Simulation summary

When the NH$_2$* adlayer on Si–Ti-terminated C54-TiSi$_2$(131) (cell axes a < b < c) (simulation cell of 1.11 nm² in the surface plane) is calculated with r2SCAN+rVV10//rev-vdW-DF2 (remark: not checked against measurements; the surface itself rearranges; at best metastable in rev-vdW-DF2), the E$_f$ per adsorbate at 14.5 nm⁻² (average, referenced to NH$_3$(g) and H$_2$(g)) is -0.27 eV.
When an adlayer of atomic Cl on Ni-terminated δ-Ni2Si(100) (axes b < a < c) (1.05 nm² cell) is calculated with RPBE//rev-vdW-DF2 (remark: not checked against measurements; the surface itself rearranges; at best metastable in rev-vdW-DF2), the E$_f$ per adsorbate at 11.5 nm⁻² (average, referenced to Cl$_2$(g)) is -0.81 eV and the E$_f$ per adsorbate at 12.4 nm⁻² (average, referenced to Cl$_2$(g)) is -0.61 eV.
We ran optB88-vdW//rev-vdW-DF2 on adsorbed layer of Br atoms on N/Ti-terminated TiN(100) (simulation cell of 1.07 nm² in the surface plane) (remark: not checked against measurements) and found that its E$_f$ per adsorbate at 0.9 nm⁻² (average, referenced to Br$_2$(g)) is -2.34 eV, its E$_f$ per adsorbate at 1.9 nm⁻² (average, referenced to Br$_2$(g)) is -2.25 eV, its E$_f$ per adsorbate at 2.8 nm⁻² (average, referenced to Br$_2$(g)) is -2.18 eV, its E$_f$ per adsorbate at 3.7 nm⁻² (average, referenced to Br$_2$(g)) is -2.14 eV, its E$_f$ per adsorbate at 5.6 nm⁻² (average, referenced to Br$_2$(g)) is -2.03 eV and its E$_f$ per adsorbate at 6.5 nm⁻² (average, referenced to Br$_2$(g)) is -1.95 eV.
We ran rev-vdW-DF2 on the OH-covered Si-terminated TiSi(210) surface (cell axes b < c < a) (simulation cell of 0.97 nm² in the surface plane) (remark: not checked against measurements) and found that its E$_f$ per adsorbate at 1.0 nm⁻² (average, referenced to H$_2$O(g) and H$_2$(g)) is -0.97 eV, its E$_f$ per adsorbate at 4.1 nm⁻² (average, referenced to H$_2$O(g) and H$_2$(g)) is -0.98 eV and its E$_f$ per adsorbate at 6.2 nm⁻² (average, referenced to H$_2$O(g) and H$_2$(g)) is -0.96 eV.
We ran optB88-vdW//rev-vdW-DF2 on an acetylacetonate (acac) adlayer on Ni(111) (1.32 nm² cell, acac: acetylacetonate) (remark: not checked against measurements) and found that its Ē_f per adsorbate (θ = 0.8 nm⁻², zero of energy: CH$_4$(g), H$_2$O(g), H$_2$(g)) is 4.07 eV, its Ē_f per adsorbate (θ = 1.5 nm⁻², zero of energy: CH$_4$(g), H$_2$O(g), H$_2$(g)) is 4.10 eV, its Ē_f per adsorbate (θ = 2.3 nm⁻², zero of energy: CH$_4$(g), H$_2$O(g), H$_2$(g)) is 4.16 eV, its Ē_f per adsorbate (θ = 3.0 nm⁻², zero of energy: CH$_4$(g), H$_2$O(g), H$_2$(g)) is 4.32 eV, its Ē_f per adsorbate (θ = 3.8 nm⁻², zero of energy: CH$_4$(g), H$_2$O(g), H$_2$(g)) is 4.61 eV and its Ē_f per adsorbate (θ = 4.5 nm⁻², zero of energy: CH$_4$(g), H$_2$O(g), H$_2$(g)) is 4.85 eV.
We ran RPBE//rev-vdW-DF2 on SiH adlayer on the Ru(10$\bar{1}$1) surface (simulation cell of 0.93 nm² in the surface plane) and found that its E$_f$ per adsorbate at 15.1 nm⁻² (average, referenced to SiH$_4$(g) and H$_2$(g)) is -1.04 eV.
We ran RPBE//rev-vdW-DF2 on an adlayer of Cp on W(110) (1.78 nm² cell) (remark: not checked against measurements) and found that its E$_f$ per adsorbate at 3.9 nm⁻² (average, referenced to CH$_4$(g) and H$_2$(g)) is 6.19 eV.
We ran rev-vdW-DF2 on the (0001) facet of Ti$_5$Si$_3$, Si/Ti-terminated, with adsorbed N(CH$_3$)$_2$ (simulation cell of 1.44 nm² in the surface plane) (remark: not checked against measurements; a forced packing, past saturation) and found that its Ē_f per adsorbate (θ = 6.3 nm⁻², zero of energy: CH$_4$(g), NH$_3$(g), H$_2$(g)) is 1.51 eV.
When an adlayer of Me-amd on Ru/Si-terminated CsCl-type RuSi(110) (1.7 nm² cell, Me-amd: N,N'-dimethylacetamidinate) is calculated with RPBE//rev-vdW-DF2 (remark: not checked against measurements; a forced packing, past saturation), the Ē_f per adsorbate (θ = 4.1 nm⁻², zero of energy: CH$_4$(g), NH$_3$(g), H$_2$(g)) is 6.69 eV and the Ē_f per adsorbate (θ = 4.7 nm⁻², zero of energy: CH$_4$(g), NH$_3$(g), H$_2$(g)) is 7.68 eV.
We ran r2SCAN+rVV10//rev-vdW-DF2 on the (CH$_3$)$_3$CN-covered N-terminated ε-TaN(10$\bar{1}$1) surface (simulation cell of 1.12 nm² in the surface plane) (remark: not checked against measurements) and found that its Ē_f per adsorbate (θ = 0.9 nm⁻², zero of energy: CH$_4$(g), NH$_3$(g), H$_2$(g)) is 0.74 eV, its Ē_f per adsorbate (θ = 1.8 nm⁻², zero of energy: CH$_4$(g), NH$_3$(g), H$_2$(g)) is 0.80 eV, its Ē_f per adsorbate (θ = 2.7 nm⁻², zero of energy: CH$_4$(g), NH$_3$(g), H$_2$(g)) is 0.91 eV and its Ē_f per adsorbate (θ = 3.6 nm⁻², zero of energy: CH$_4$(g), NH$_3$(g), H$_2$(g)) is 0.99 eV.
When Si adatom layer on Si-terminated Mo$_5$Si$_3$(110) (simulation cell of 1.01 nm² in the surface plane) is calculated with r2SCAN+rVV10//rev-vdW-DF2 (remark: not checked against measurements), the E$_f$ per adsorbate at 1.0 nm⁻² (average, referenced to SiH$_4$(g) and H$_2$(g)) is 0.06 eV, the E$_f$ per adsorbate at 4.0 nm⁻² (average, referenced to SiH$_4$(g) and H$_2$(g)) is -0.28 eV, the E$_f$ per adsorbate at 6.0 nm⁻² (average, referenced to SiH$_4$(g) and H$_2$(g)) is -0.29 eV, the E$_f$ per adsorbate at 8.0 nm⁻² (average, referenced to SiH$_4$(g) and H$_2$(g)) is -0.22 eV, the E$_f$ per adsorbate at 11.9 nm⁻² (average, referenced to SiH$_4$(g) and H$_2$(g)) is -0.17 eV and the E$_f$ per adsorbate at 13.9 nm⁻² (average, referenced to SiH$_4$(g) and H$_2$(g)) is -0.11 eV.
We ran optB88-vdW//rev-vdW-DF2 on an atomic N adlayer on the Si-terminated ZrSi$_2$(021) surface (c < a < b) (simulation cell of 0.92 nm² in the surface plane) (remark: not checked against measurements; the surface itself rearranges; at best metastable in rev-vdW-DF2; lies above a mixture of thinner and denser layers in rev-vdW-DF2) and found that its E$_f$ per adsorbate at 15.3 nm⁻² (average, referenced to N$_2$(g)) is -1.06 eV.
We ran RPBE//rev-vdW-DF2 on adsorbed layer of C atoms on Co/Si-terminated CoSi$_2$(110) (simulation cell of 1.21 nm² in the surface plane) (remark: not checked against measurements; the surface itself rearranges; at best metastable in rev-vdW-DF2) and found that its E$_f$ per adsorbate at 9.1 nm⁻² (average, referenced to CH$_4$(g) and H$_2$(g)) is 2.83 eV.
When SiH$_3$/RhSi(011) adlayer system with Si termination (MnP-type, b < a < c) (simulation cell of 1.58 nm² in the surface plane) is calculated with RPBE//rev-vdW-DF2 (remark: not checked against measurements; at best metastable in rev-vdW-DF2), the E$_f$ per adsorbate at 0.6 nm⁻² (average, referenced to SiH$_4$(g) and H$_2$(g)) is -0.59 eV, the E$_f$ per adsorbate at 8.2 nm⁻² (average, referenced to SiH$_4$(g) and H$_2$(g)) is 0.00 eV and the E$_f$ per adsorbate at 8.8 nm⁻² (average, referenced to SiH$_4$(g) and H$_2$(g)) is 0.08 eV.
When CH adlayer on Si-terminated NbSi$_2$(10$\bar{1}$2) (simulation cell of 1.53 nm² in the surface plane) is calculated with RPBE//rev-vdW-DF2 (remark: not checked against measurements), the E$_f$ per adsorbate at 0.7 nm⁻² (average, referenced to CH$_4$(g) and H$_2$(g)) is 1.12 eV, the E$_f$ per adsorbate at 2.0 nm⁻² (average, referenced to CH$_4$(g) and H$_2$(g)) is 1.16 eV, the E$_f$ per adsorbate at 3.9 nm⁻² (average, referenced to CH$_4$(g) and H$_2$(g)) is 1.35 eV and the E$_f$ per adsorbate at 5.9 nm⁻² (average, referenced to CH$_4$(g) and H$_2$(g)) is 1.47 eV.
We ran rev-vdW-DF2 on OH adlayer on Si-terminated Mo$_3$Si(110) (simulation cell of 1.35 nm² in the surface plane) (remark: not checked against measurements; lies above a mixture of thinner and denser layers in rev-vdW-DF2) and found that its E$_f$ per adsorbate at 3.0 nm⁻² (average, referenced to H$_2$O(g) and H$_2$(g)) is -0.85 eV and its E$_f$ per adsorbate at 5.9 nm⁻² (average, referenced to H$_2$O(g) and H$_2$(g)) is -0.84 eV.
We ran optB88-vdW//rev-vdW-DF2 on (CH$_3$)$_3$CN adlayer on Si-terminated TaSi$_2$(10$\bar{1}$2) (simulation cell of 2.04 nm² in the surface plane) (remark: not checked against measurements; the surface itself rearranges; a forced packing, past saturation; may be far too high, as forms that rebuild the surface were set aside) and found that its Ē_f per adsorbate (θ = 4.9 nm⁻², zero of energy: CH$_4$(g), NH$_3$(g), H$_2$(g)) is 2.93 eV.
When CN adlayer on the Mo(110) surface (simulation cell of 1.12 nm² in the surface plane) is calculated with optB88-vdW//rev-vdW-DF2, the Ē_f per adsorbate (θ = 6.2 nm⁻², zero of energy: CH$_4$(g), NH$_3$(g), H$_2$(g)) is 0.74 eV and the Ē_f per adsorbate (θ = 7.1 nm⁻², zero of energy: CH$_4$(g), NH$_3$(g), H$_2$(g)) is 0.80 eV.
When (CH$_3$)$_3$CN adlayer on Al-terminated Al$_3$Ta(110) (simulation cell of 1.4 nm² in the surface plane) is calculated with optB88-vdW//rev-vdW-DF2 (remark: not checked against measurements; the surface itself rearranges; may be far too high, as forms that rebuild the surface were set aside), the Ē_f per adsorbate (θ = 5.0 nm⁻², zero of energy: CH$_4$(g), NH$_3$(g), H$_2$(g)) is 2.99 eV.
When Cp-covered Pt(111) (simulation cell of 1.69 nm² in the surface plane) is calculated with optB88-vdW//rev-vdW-DF2 (remark: not checked against measurements), the E$_f$ per adsorbate at 0.6 nm⁻² (average, referenced to CH$_4$(g) and H$_2$(g)) is 3.98 eV, the E$_f$ per adsorbate at 1.2 nm⁻² (average, referenced to CH$_4$(g) and H$_2$(g)) is 4.09 eV, the E$_f$ per adsorbate at 1.8 nm⁻² (average, referenced to CH$_4$(g) and H$_2$(g)) is 4.21 eV, the E$_f$ per adsorbate at 2.4 nm⁻² (average, referenced to CH$_4$(g) and H$_2$(g)) is 4.33 eV, the E$_f$ per adsorbate at 3.0 nm⁻² (average, referenced to CH$_4$(g) and H$_2$(g)) is 4.68 eV and the E$_f$ per adsorbate at 4.1 nm⁻² (average, referenced to CH$_4$(g) and H$_2$(g)) is 5.15 eV.
We ran r2SCAN+rVV10//rev-vdW-DF2 on an adlayer of NiCp on Si-terminated NiSi2(111) (1.54 nm² cell) (remark: not checked against measurements) and found that its adsorbate formation energy averaged over the layer, 0.7 nm⁻², with chemical potentials set by Ni(s), CH$_4$(g) and H$_2$(g) is 5.22 eV, its adsorbate formation energy averaged over the layer, 1.3 nm⁻², with chemical potentials set by Ni(s), CH$_4$(g) and H$_2$(g) is 5.18 eV, its adsorbate formation energy averaged over the layer, 2.0 nm⁻², with chemical potentials set by Ni(s), CH$_4$(g) and H$_2$(g) is 5.21 eV, its adsorbate formation energy averaged over the layer, 2.6 nm⁻², with chemical potentials set by Ni(s), CH$_4$(g) and H$_2$(g) is 5.19 eV and its adsorbate formation energy averaged over the layer, 3.9 nm⁻², with chemical potentials set by Ni(s), CH$_4$(g) and H$_2$(g) is 5.93 eV.
We ran RPBE//rev-vdW-DF2 on an adlayer of RhCp on Rh(211) (simulation cell of 1.78 nm² in the surface plane) (remark: not checked against measurements; lies above a mixture of thinner and denser layers in rev-vdW-DF2) and found that its adsorbate formation energy averaged over the layer, 3.9 nm⁻², with chemical potentials set by Rh(s), CH$_4$(g) and H$_2$(g) is 6.57 eV.
When an adlayer of I atoms on Mo/Si-terminated t-MoSi$_2$(110) (simulation cell of 1.25 nm² in the surface plane) is calculated with optB88-vdW//rev-vdW-DF2 (remark: not checked against measurements), the E$_f$ per adsorbate at 0.8 nm⁻² (average, referenced to I2(g)) is -1.80 eV, the E$_f$ per adsorbate at 1.6 nm⁻² (average, referenced to I2(g)) is -1.81 eV, the E$_f$ per adsorbate at 2.4 nm⁻² (average, referenced to I2(g)) is -1.80 eV, the E$_f$ per adsorbate at 3.2 nm⁻² (average, referenced to I2(g)) is -1.82 eV, the E$_f$ per adsorbate at 4.0 nm⁻² (average, referenced to I2(g)) is -1.82 eV and the E$_f$ per adsorbate at 4.8 nm⁻² (average, referenced to I2(g)) is -1.83 eV.
We ran r2SCAN+rVV10//rev-vdW-DF2 on an adlayer of WCp on Si-terminated tetragonal WSi2(112) (simulation cell of 1.66 nm² in the surface plane) (remark: not checked against measurements; the surface itself rearranges; at best metastable in rev-vdW-DF2; a forced packing, past saturation) and found that its adsorbate formation energy averaged over the layer, 5.4 nm⁻², with chemical potentials set by W(s), CH$_4$(g) and H$_2$(g) is 7.48 eV.
We ran RPBE//rev-vdW-DF2 on PtSi(011) (axes b < a < c), Si-terminated, with an atomic F adlayer (simulation cell of 1.58 nm² in the surface plane) (remark: not checked against measurements; the surface itself rearranges; may be far too high, as forms that rebuild the surface were set aside) and found that its E$_f$ per adsorbate at 6.3 nm⁻² (average, referenced to F$_2$(g)) is -4.10 eV and its E$_f$ per adsorbate at 10.1 nm⁻² (average, referenced to F$_2$(g)) is -3.61 eV.
When an acetylacetonate (acac) adlayer on Al/Co-terminated CoAl(110) (0.91 nm² cell, acac: acetylacetonate) is calculated with optB88-vdW//rev-vdW-DF2 (remark: not checked against measurements; the surface itself rearranges), the Ē_f per adsorbate (θ = 3.3 nm⁻², zero of energy: CH$_4$(g), H$_2$O(g), H$_2$(g)) is 3.57 eV.
We ran RPBE//rev-vdW-DF2 on adsorbed atomic cobalt on Co/Si-terminated CoSi(100) (simulation cell of 1.17 nm² in the surface plane) (remark: not checked against measurements; lies above a mixture of thinner and denser layers in rev-vdW-DF2; may be far too high, as forms that rebuild the surface were set aside) and found that its average formation energy per adsorbate at a coverage of 12.8 nm⁻², relative to bulk Co is 0.48 eV.
We ran optB88-vdW//rev-vdW-DF2 on an adlayer of atomic I on Al/Rh-terminated RhAl(110) (1.01 nm² cell) (remark: not checked against measurements; at best metastable in rev-vdW-DF2) and found that its E$_f$ per adsorbate at 8.9 nm⁻² (average, referenced to I2(g)) is -1.07 eV.
We ran r2SCAN+rVV10//rev-vdW-DF2 on an adlayer of Me-amd on Al-terminated θ-CuAl2(001) (1.83 nm² cell, Me-amd: N,N'-dimethylacetamidinate) (remark: not checked against measurements; the surface itself rearranges; a forced packing, past saturation) and found that its Ē_f per adsorbate (θ = 4.4 nm⁻², zero of energy: CH$_4$(g), NH$_3$(g), H$_2$(g)) is 4.12 eV.
When an adlayer of CHC on Al/Sc-terminated Al3Sc(111) (1.16 nm² cell) is calculated with r2SCAN+rVV10//rev-vdW-DF2 (remark: not checked against measurements; lies above a mixture of thinner and denser layers in rev-vdW-DF2), the E$_f$ per adsorbate at 3.4 nm⁻² (average, referenced to CH$_4$(g) and H$_2$(g)) is 3.38 eV.
We ran rev-vdW-DF2 on an adlayer of CH3O on Ni/Si-terminated NiSi(111) (1.16 nm² cell) (remark: not checked against measurements; the surface itself rearranges) and found that its Ē_f per adsorbate (θ = 8.6 nm⁻², zero of energy: CH$_4$(g), H$_2$O(g), H$_2$(g)) is 0.18 eV.
We ran RPBE//rev-vdW-DF2 on Mo/N-terminated β-Mo$_2$N(001) covered with atomic iodine (simulation cell of 1.08 nm² in the surface plane) (remark: not checked against measurements) and found that its E$_f$ per adsorbate at 0.9 nm⁻² (average, referenced to I2(g)) is -2.06 eV, its E$_f$ per adsorbate at 1.9 nm⁻² (average, referenced to I2(g)) is -2.06 eV, its E$_f$ per adsorbate at 2.8 nm⁻² (average, referenced to I2(g)) is -1.97 eV, its E$_f$ per adsorbate at 3.7 nm⁻² (average, referenced to I2(g)) is -1.92 eV, its E$_f$ per adsorbate at 4.6 nm⁻² (average, referenced to I2(g)) is -1.85 eV and its E$_f$ per adsorbate at 5.6 nm⁻² (average, referenced to I2(g)) is -1.79 eV.